Calculated properties

| Compound | System | Method | Remark | Result |
|---|---|---|---|---|
| aluminum nitride AlN | defect pair of a boron-on-aluminum substitution and a lithium-on-aluminum substitution, charge 0, spin 1, about C1 symmetry, nucleus: Al with 4 N at 1.87 to 1.91 Å, 4.57 Å from the atom with the most spin | DFT-HSE06 | the isotropic part lacks core polarization | isotropic hyperfine parameter a for ²⁷Al -12.9 MHz; ²⁷Al dipolar hyperfine coupling b (A_∥ = a_iso + 2b) 0.48 MHz |
| gaseous ScCl(NiPr2) | name: chloro(diisopropylamido)scandium | ωB97M-V//ωB97X-D3(BJ) | not checked against measurements | AEA (anion rearranges) 0.79 eV |
| bare RuAl(110) | ordered monolayer of the phosphonic acid C4H11O3P (R-PO(OH)2 → RPO3* + H2, R = butyl), 3.99 molecules per nm², 1 per cell | rev-vdW-DF2 | this kind of calculation missed its lab check; r2SCAN+rVV10's magnetism here may be an artefact; such changes were mostly too negative | work function change upon coating -1.35 eV |
| OH-terminated α-cristobalite SiO2(101) with 4.9 single Si-OH groups per nm² | band of the C-H stretch of CH3 bonded to N (the lower in wavenumber of 2 such; 4 modes per cell) at the reacting site after the step O-SiMe3* + Sn(NMe2)4 → O-Sn(NMe2)3* + SiMe3(NMe2) (earlier: SiMe3(NMe2) binds at O-H and loses NMe2 as HNMe2), simulation cell of 1.6 nm² | DFT-PBEsol | not checked against measurements; the product may have lower forms; rough, from few k-points | infrared intensity per cell, sum of the two in-plane polarizations 270 km/mol |
| Ta(CH3OH)(CH3O)(NH2)* dissociation into Ta(CH3O)(NH2)* + CH3OH* on the nitrogen-terminated (10-11) surface of ε-TaN | - | optB88-vdW//rev-vdW-DF2 | the same calculation in rev-vdW-DF2 missed its lab check | reaction barrier measured from the adsorbed reactant 0.61 eV |
| HBr adsorbate on a clean TiC(100) substrate | coverage 0.82 per nm², reacted: split into Br (on Ti) and H (on C), 1 Br-H bond opened | rev-vdW-DF2 | the same calculation in r2SCAN+rVV10 missed its lab check; other products may be lower | energy of reactive adsorption from the gas phase, negative for exothermic adsorption -1.53 eV |
| gaseous TeO2Cl | name: chlorodioxotellurium | binary-encounter-Bethe (BEB) theory on G0W0 levels//ωB97X-D3(BJ) | not checked against measurements | total electron ionization cross section at 100 eV 10.3 Å²; total electron ionization cross section at 200 eV 8.37 Å²; total electron ionization cross section at 500 eV 4.98 Å²; total electron ionization cross section at 1000 eV 3.03 Å² |
| ferroelectric orthorhombic HfO2 | defect pair of a native oxygen interstitial and a native oxygen interstitial, charge -1, spin 1/2, about C1 symmetry, nucleus: Hf with 8 O at 2.03 to 2.29 Å, 4.29 Å from the atom with the most spin | PBEsol on HSE06 geometries | this charge is never the stable one; the electron may be partly the host's own | local spin population from Voronoi analysis 0.019 electrons |